Computed values

At the CCSD(T)//ωB97M-V level, the gas-phase reaction Rh(thd)(CO)2 + H2 → RhH(CO)2 + Hthd (thd: 2,2,6,6-tetramethyl-3,5-heptanedionato) (remark: not checked against measurements; the saddle lies below the separated products; oxidative addition wasn't searched) shows an activation enthalpy at 298 K (one step, from separated reactants) of 126.4 kJ/mol.
At the one-shot HSE06 on r2SCAN+rVV10 orbitals and geometries level, a free-standing (-111) film of 6 cation layers cut from monoclinic (P21/c) ZrO2 (bare, doped with 1 La for Zr and 1 interstitial H per 44 Å² cell, dopants in the outermost cation layer) (remark: the same calculation in r2SCAN+rVV10 missed its lab check) shows a segregation energy from the film's middle (negative if favorable) of -2.663 eV per La.
According to PBEsol on r2SCAN+rVV10 geometries, a vacuum-separated Hf0.5Zr0.5O2 (001) slab containing 6 cation planes and constructed from the non-centrosymmetric orthorhombic structure (space group Pca2_1) (polar axis c, Hf and Zr in alternate planes, 1×2 cell, with 2 × (OH⁻ added on the positive face and H⁺ added on the negative face), doped with 1 Sr for Hf and 1 O vacancy per 53 Å² cell, dopants in the outermost cation layer at the polarization's negative face) (remark: not checked against measurements) has a solution energy (taking up rock-salt SrO and giving off monoclinic HfO2) of -1.535 eV per Sr.
According to RPBE ΔSCF on r2SCAN+rVV10 geometries, an F atom (bonded to C; one of 3 alike) of intact adsorbed CF3COOH on bare NiSi(010), in the setting Pnma, whose b is the shortest axis (coverage 0.89 per nm²) (remark: not checked against measurements; the thin slab distorts; the surface is metastable, as it has a lower form; at best metastable, as a reacted form is lower) has a core-level F 1s binding-energy shift (relative to F bonded to C in gaseous CF3COOH, after adding the adsorbate-free surface's work function) of -2.14 eV.
According to PBEsol + harmonic transition-state theory on rescaled r2SCAN geometries and vibrations, nitrogen hopping between interstitial positions in tetragonal TiAl3 [I4/mmm, No. 139] (direction of minimum diffusion coefficient: [001]) (remark: not checked against measurements) has a log10 of the diffusivity in m²/s (100 °C) of -29.6, a log10 of the diffusivity in m²/s (400 °C) of -18.6, a log10 of the diffusivity in m²/s (800 °C) of -13.5, an activation energy of diffusion (Arrhenius slope at 400 °C) of 1.83 eV and a log10 of the diffusion prefactor D0 in m²/s (400 °C) of -4.9.
At the r2SCAN+rVV10 level, the band of the Al-O stretch of O bonded to two Al and Hf (mixed with the skeletal bend at Al bonded to six O; one mode per cell) at the reacting site after the step HfCl4 → HfCl3* + Cl* on bare α-Al2O3(0001) (1.4 nm² cell) (remark: not checked against measurements; the product may have lower forms; less sure, as it couples to atoms that were held) shows an infrared intensity (per cell, field normal to the surface) of 60 km/mol.
At the r2SCAN ΔSCF on r2SCAN+rVV10 geometries level, a C atom (in a molecule with no bond to the surface; bonded to 3 H and Si; one of 3 alike) of intact adsorbed SiMe3(OMe) on OH-terminated α-cristobalite SiO2(101) bearing 4.9 single Si–OH groups per square nanometer (0.61 nm⁻² coverage) (remark: not checked against measurements) shows a core-level C 1s binding-energy shift (relative to C bonded to 3 H and Si in gaseous SiMe3(OMe)) of -0.06 eV, an initial-state part of the C 1s shift (relative to C bonded to 3 H and Si in gaseous SiMe3(OMe)) of 0.59 eV and a final-state (screening) part of the C 1s shift (relative to C bonded to 3 H and Si in gaseous SiMe3(OMe)) of -0.65 eV.
At the HSE06 on r2SCAN geometries level, an added magnesium atom in densified amorphous SiO2 (Fermi energy at midgap) (remark: not checked against measurements; the glass is a bond-switching model) shows a most stable charge state of 2 e.
At the r2SCAN+rVV10 level, the reaction 1/2 Br2(g) → Br(surface) on initially bare Si(100), with buckled dimers (p(2×2)), after adsorbing 3.4 Br per nm² (1.18 nm² cell) (remark: this method missed its lab check on metals) shows a mean reaction energy (from zero up to this coverage) of -2.48 eV and a mean reaction energy (from 1.7 per nm² up to this coverage) of -2.48 eV.
According to ωB97X-D3(BJ), gaseous MnI(CO)3⁻ (doublet, anion of: tricarbonyliodomanganese) has a highest Hirshfeld spin population on one carbonyl ligand of 0.04.
According to transition-state theory on rev-vdW-DF2//r2SCAN+rVV10, the reaction O-H* + HfCp(OMe)3 → O-Hf(OMe)3* + CpH (HfCp(OMe)3 = (cyclopentadienyl)trimethoxohafnium) on a-MoO3 surface (4.1 OH nm⁻²) representing the native oxide of molybdenum (1.46 nm² slab cell, gas phase at 10 Pa) (remark: this method missed its lab check on sticking probabilities; includes a rearrangement of the surface; one patch of a glass that a learned potential made; with estimated vibrations) has a log10 of the net rate per site in s⁻¹, ignoring competing reactions (150 °C) of 3.6, a log10 of the net rate per site in s⁻¹, ignoring competing reactions (250 °C) of 2.8, a log10 of the net rate per site in s⁻¹, ignoring competing reactions (350 °C) of 1.6 and a log10 of the net rate per site in s⁻¹, ignoring competing reactions (450 °C) of 0.7.
According to PBEsol ΔSCF on r2SCAN+rVV10 geometries, a Cl atom (in Cl3Hf; bonded to Hf, and to Mo of the surface; one of 2 alike) of the adsorbed product of the step HfCl4 → HfCl3* + Cl* on pristine molybdenum (110) substrate (0.89 nm⁻² coverage) (remark: not checked against measurements; the product may have lower forms) has a core-level Cl 2p3/2 binding-energy shift (relative to Cl bonded to Hf in gaseous HfCl4, after adding the adsorbate-free surface's work function) of -2.17 eV.
At the r2SCAN with half a core hole level, an O atom (neighbours Zn at 2.00 Å (which has 4 O), Zn at 2.04 Å (4 O), In at 2.11 Å (5 O), In at 2.29 Å (5 O)) in amorphous In-Zn-O with In:Zn = 1:1 (undefected host, quenched structure no. 4, broadening width 1 eV, energies corrected to reproduce the experimental peak in ZnO) (remark: not checked against measurements; a learned potential made the glass) shows a peak cross-section of the O K-edge absorption (1st of 4 peaks) of 1.00 Mb, a peak cross-section of the O K-edge absorption (2nd of 4 peaks) of 0.89 Mb, a peak cross-section of the O K-edge absorption (3rd of 4 peaks) of 0.74 Mb and a peak cross-section of the O K-edge absorption (4th of 4 peaks) of 0.42 Mb.
At the r2SCAN ΔSCF on r2SCAN+rVV10 geometries level, an N atom (bonded to 2 Si and 2 Ti of the surface) of reacted NO (split into N (on Si and Ti) and O (on Si and Ti)) on clean C54-TiSi2(001) (0.64 nm⁻² coverage) (remark: not checked against measurements; the thin slab distorts; the surface is metastable, as it has a lower form; other products may be lower) shows a core-level N 1s binding-energy shift (relative to N bonded to 3 H in gaseous NH3, after adding the adsorbate-free surface's work function) of -4.96 eV, an initial-state part of the N 1s shift (relative to N bonded to 3 H in gaseous NH3, after adding the adsorbate-free surface's work function) of 0.18 eV and a final-state (screening) part of the N 1s shift (relative to N bonded to 3 H in gaseous NH3, after adding the adsorbate-free surface's work function) of -5.14 eV.
According to transition-state theory on r2SCAN-D4//PBE0-D3(BJ), the gas-phase reaction BH2(NiPr2) → BH2(NHiPr) + propene (remark: not checked against measurements) has a log10 of the high-pressure rate constant in s⁻¹ (200 °C) of -20.8, a log10 of the high-pressure rate constant in s⁻¹ (300 °C) of -14.6 and a log10 of the high-pressure rate constant in s⁻¹ (400 °C) of -10.3.
At the RPBE ΔSCF on r2SCAN+rVV10 geometries level, a Mo atom (in Cl3MoO; bonded to O and 3 Cl, and to 2 W of the surface) of the adsorbed product of the step MoOCl4 → MoOCl3* + Cl* on pristine tungsten (110) substrate (0.88 nm⁻² coverage) (remark: its lab check passed, but had no case like this; not fully relaxed in its magnetic state; its calibration, in a metal, may not carry over; the product may have lower forms; less sure for a transition metal in a compound) shows a core-level Mo 3d5/2 binding energy (from the Fermi level, calibrated to one measured line) of 227.91 eV.
At the PBE0-D3(BJ) level, gaseous SeMe(OEt) shows a Se-C distance (centre to ligand) of 1.934 Å, a Se-O distance (centre to ligand) of 1.796 Å, an intrinsic atomic orbital charge on the central Se of 0.41 e and a Bader charge on the central Se of 0.57 e.
At the B2GP-PLYP-D3(BJ)//ωB97X-D3(BJ) level, the gas-phase ion-pair formation e⁻ + SiH3(hfac) → SiH3⁺ + hfac⁻ + e⁻ (hfac: hexafluoroacetylacetonato) (remark: not checked against measurements) shows a thermochemical threshold energy at 0 K of 8.13 eV.
At the B3LYP-D4/C-PCM with no outer waters level, [Ce(NH3)(H2O)8]⁴⁺ in the aqueous phase (tricapped trigonal prismatic, singlet) shows a bond length from Ce to ammonia of 2.510 Å, a shortest bond length from Ce to water of 2.435 Å and a longest bond length from Ce to water of 2.468 Å.
According to rev-vdW-DF2, the Ru(PF2)(PF3)2/Ru(0001) adsorption system has a net Bader charge on the adsorbate of -0.28 e, a work function change on adsorption (one adsorbate per 1.59 nm²) of 0.43 eV and a highest harmonic wavenumber of the adsorbate of 853 cm-1.
According to r2SCAN+rVV10, the band of the O-H stretch of hydrogen-bonded OH bonded to two Ga (the 3rd highest in wavenumber of 4 such; 2 modes per cell) on (010) facet of beta-phase Ga2O3 hydroxylated to 5.8 terminal and 5.8 bridging OH sites per nm² (in-plane cell area of 1.4 nm²) has a mean length of the stretching bonds of 0.989 Å and a hydrogen-bond length from H to O of 1.75 Å.
At the scalar-relativistic r2SCAN level, an isolated pair of neutral Ag and W atoms (lowest electronic state found) shows an energy of the next electron configuration found above the lowest (0.9 Å apart) of 0.13 eV, an energy of the next electron configuration found above the lowest (1 Å apart) of 0.13 eV, an energy of the next electron configuration found above the lowest (1.1 Å apart) of 0.11 eV, an energy of the next electron configuration found above the lowest (1.2 Å apart) of 0.02 eV, an energy of the next electron configuration found above the lowest (1.3 Å apart) of 0.01 eV and an energy of the next electron configuration found above the lowest (1.4 Å apart) of 0.08 eV.
According to DFT (r2SCAN), cubic Al [Fm-3m, No. 225] ((110) biaxial tension, equal in-plane strains, zero out-of-plane normal stress) (remark: past the first instability in r2SCAN) has an in-plane normal stress (along [001], at the highest stress, positive in tension) of 13.1 GPa, an in-plane normal stress (perpendicular to [001] in the plane, at the highest stress, positive in tension) of 12.2 GPa, a shortest Al-Al distance (among the unstrained crystal's neighbours, at the highest stress) of 2.61 Å and a longest Al-Al distance (among the unstrained crystal's neighbours, at the highest stress) of 3.33 Å.
At the r2SCAN+rVV10 level, (Gd, Ta)-codoped t-HfO2 (P42/nmc) with dopants on 6.25% and 6.25% of cation sites, respectively (relaxed lattice parameters and positions (zero stress), one Hf28Gd2Ta2O64 SQS, no configurational averaging) (remark: the tetragonal cell is distorted, and is tetragonal only on average) shows a volume per cation site of 33.46 Å³.
At the ωB97M-V//ωB97X-D3(BJ) level, the abstraction RuOF4(g) + H(g) → RuOF3(g) + HF(g) (remark: this method missed its lab check on transition metals' reaction enthalpies) shows a reaction enthalpy at 298 K of -292.4 kJ/mol, a Gibbs energy of reaction at 100 °C and 1 bar of -319.1 kJ/mol, a Gibbs energy of reaction at 200 °C and 1 bar of -325.9 kJ/mol, a Gibbs energy of reaction at 300 °C and 1 bar of -332.4 kJ/mol and a Gibbs energy of reaction at 400 °C and 1 bar of -338.7 kJ/mol.
According to ωB97X-D3(BJ), gaseous InCl2(AsH3)⁺ (singlet, cation of: (arsine)dichloroindium) has a Hirshfeld charge on the In atom of 0.72 e, a Hirshfeld charge on each Cl atom of -0.13 e and a Hirshfeld charge on the arsine ligand of 0.54 e.
According to PBE0-D3(BJ), gaseous PCl2Br has a P-Cl distance (centre to ligand) of 2.048 Å, a P-Br distance (centre to ligand) of 2.221 Å, an intrinsic atomic orbital charge on the central P of 0.64 e and a Bader charge on the central P of 1.44 e.
According to LAK ΔSCF on r2SCAN geometries, a Zn atom (neighbours O at 1.95, 2.00 and 2.21 Å; H at 1.58 Å; nearest metal Ga at 3.11 Å; 1.58 Å from the defect) at interstitial H (charge -1; as H on metal; nearest metals Zn at 1.6 Å, Ga at 2.2 Å, Ga at 2.4 Å, Ga at 2.9 Å and Ga at 3.0 Å) in amorphous Ga-Zn-O with Ga:Zn = 1:1 (remark: not checked against measurements; a learned potential made the glass; usually not the lowest form at this charge; without the cell's charged background, about 0.2 eV higher per unit of positive charge) has a core-level Zn 2p binding-energy shift (relative to its element's mean in the defect-free film) of 0.12 eV.
According to HISS, iridium at the hafnium position in m-HfO2 (spin magnetic moments of 1 and 0 μB in charge states 0 and -1, respectively) (remark: such values missed their lab check) has an emission width at 0 K (electron capture at charge 0) of 0.54 eV.
According to DD-PBE0, interstitial H in amorphous In-Ga-Zn oxide (In:Ga:Zn = 2:2:1) (mean over samples, Fermi level at the conduction band minimum, against ½H2) (remark: a learned potential made the glass; the activation energy is too high, to judge by measurements) has a lowest formation energy plus long-range migration barrier (charge +1) of 0.70 eV.
According to TASK on r2SCAN geometries, In-site-doped InAs (F-43m) with 6.6×10²⁰ Si atoms per cm³ (3.7% of that sublattice) (neutral dopants in a periodic supercell, lattice constants fixed at the undoped r2SCAN+rVV10 values, without SOC) (remark: not checked against measurements) has a number of free electrons per dopant of 1.
At the RPBE//rev-vdW-DF2 level, the reaction PF3(a) → PF2(a) + F(a) on δ-Ni2Si(100), Ni termination, b < a < c axis convention shows an activation barrier from the adsorbed reactant of 1.35 eV and an energy of the transition state relative to the gas-phase reactant of 0.19 eV.